crystal, symmetry, functional, directionally averaged hole effective mass (harmonic mean) [m_e]
Hf₃SnS₈, No. 10, HLE16, 1.471